Simulation summary

| compound | case | functional | remark | result |
|---|---|---|---|---|
| bond-breaking step C$_2$H$_4$* → CH$_2$CH* + H* on oxygen-precovered molybdenum (110), 8.0 O nm⁻² | 1.12 nm² cell | harmonic transition-state theory on optB88-vdW//rev-vdW-DF2 | the same calculation in rev-vdW-DF2 missed its lab check on clean surfaces' barriers; the layer rearranges into a higher form than its reference, and a lower one may exist | log10(k$_f$/s⁻¹) at 200 °C 5.8; log10(k$_f$/s⁻¹) at 300 °C 7.1; log10(k$_f$/s⁻¹) at 400 °C 8.0; log10 of the reverse rate constant in s⁻¹ at 300 °C, per site at unit coverages 7.7 |
| reaction Ru(C6H6)(chd)* → Ru(chd)* + C6H6* on Ru(0001) precovered with 7.5 H per nm² | 1.59 nm² cell, chd: 1,3-cyclohexadiene | harmonic transition-state theory on rev-vdW-DF2 | this method missed its lab check on clean surfaces' barriers; the path may rise further; only an estimate, as no saddle converged; may be too fast, as any rise to the separated fragments isn't counted | log10(k$_f$/s⁻¹) at 200 °C 2.7; log10(k$_f$/s⁻¹) at 300 °C 4.4; log10(k$_f$/s⁻¹) at 400 °C 5.6 |